Calculated properties

1. rhombohedral GeBiSbTe4 (R3m): rev-vdW-DF2 calculated band gap 0.34 eV; vs measured: GeBiSbTe4 (trigonal, R-3m): band gap = 0.2 eV
2. orthorhombic Mg4Cr4P4Br3Cl (Imm2): PBEsol theoretical density 3.072 g/cm^3, average distance from each atom to its closest neighbor 2.429 Å, cell parameter a 7.543 Å, unit-cell parameter b 8.787 Å, lattice constant c 11.49 Å, average nearest-neighbor distance around Br (CN = 4) 2.664 Å